First-principles data

compound	space group	system	functional	remark	mean electron effective mass [electron masses]
CaMgOS	P6$_{3}$mc, hexagonal	-	r2SCAN	-	0.35
In$_{5}$AlAs$_{2}$P$_{4}$	P1, triclinic	+1% (010) biaxial strain, out-of-plane dimension fixed	r2SCAN	-	0.08
YAB (YAl$_{3}$B$_{4}$O$_{12}$)	-	external pressure of 8 GPa	HLE17	doubtful	3.86
Mg2Ga2O5	P63/mmc	on the lattice of Mg2In2O5	PBEsol	-	0.20
CoPO	P2$_{1}$3, cubic	-	HSE06	-	2.02
K2PdZn2Cl8	C2/m	-	PBEsol	-	2.41
As$_{2}$O$_{3}$	R3m, rhombohedral	-	r2SCAN+D3(BJ)	-	0.42
MgC2	P42/mnm	-	vdW-DF-C09	-	0.42
Li$_{4}$HF$_{3}$	Pm$\bar{3}$m, cubic	uniaxial [111] strain of -1.5%	LDA	doubtful	1.33
ZrTi$_{3}$O$_{8}$	Pm, monoclinic	uniaxial strain ∥ [010]: +2.4%, transverse dimensions constant	SG4	doubtful	2.48
SiCl$_{4}$	I$\bar{4}$3m, cubic	external pressure of 0.5 GPa	r2SCAN+D3(BJ)	-	0.80
Ca3SiO5	I4/mcm	-	PBEsol	doubtful	1.30
Cs6AgAuS2	P-6m2	-	PBEsol	-	0.55
Na$_{4}$K$_{2}$I$_{5}$Cl	C2/m, monoclinic	strained +3.6% in shear between [010] and [001]	WC	-	0.32
C$_{4}$H$_{6}$	C2/m, monoclinic	-2.25% (001) biaxial strain, out-of-plane dimension fixed	r2SCAN+D3(BJ)	doubtful	0.65
MgGeO3	Pbca	-	r2SCAN	-	0.39
Mg2GeO4	C2/m	on the lattice of Mg2SnO4	PBEsol	doubtful: a control may not isolate what it is meant to, or may not be quite as described	0.32
HfZr$_{2}$S$_{3}$Se$_{3}$	R3, rhombohedral	uniaxial [11$\bar{2}$0] strain of -1.5%	r2SCAN+D3(BJ)	doubtful	0.56
C14H12O8S4	P-1	-0.5% uniaxial strain along [001]	rVV10	doubtful: the cell isn't fully relaxed	3.12
KH$_{2}$PO$_{3}$Se	Cm, monoclinic	-	r2SCAN	-	0.44
MgGeTeO$_{6}$	P312, trigonal	-	PBEsol	-	0.35
La$_{2}$SiO$_{5}$	C2/c, monoclinic	-1.5% (001) biaxial strain	r2SCAN+SOC	-	0.81
MgLi$_{2}$SnS$_{4}$	P$\bar{4}$2m, tetragonal	-	PBEsol	doubtful	0.28
PbCdTe$_{2}$	P3m1, trigonal	-	LDA	-	0.29
C$_{18}$H$_{10}$Cl$_{2}$O$_{2}$S$_{2}$	P$\bar{1}$, triclinic	external pressure of 3 GPa	r2SCAN+D3(BJ)	doubtful	4.51
Sc$_{2}$TiBiO$_{6}$	R3, rhombohedral	-	r2SCAN	-	2.87
In$_{6}$Se$_{5}$S	P3m1, trigonal	-	LDA	doubtful: the gap is so narrow that the bands may be inverted	0.06
Al$_{2}$S$_{3}$	I4$_{1}$md, tetragonal	-	WC	-	0.45
AlHfO6Ta	P42nm, No. 102	on the lattice of AlGeTaO6	TM	-	0.98
C6H6Br2N2O	P-1	on the lattice of C6H6I2N2O	LDA	-	2.93
HgInLaS3	Cmcm, No. 63	-1% uniaxial strain along [100]	r2SCAN	-	0.48
YLuTa$_{2}$O$_{8}$	I$\bar{4}$, tetragonal	-	r2SCAN	-	1.99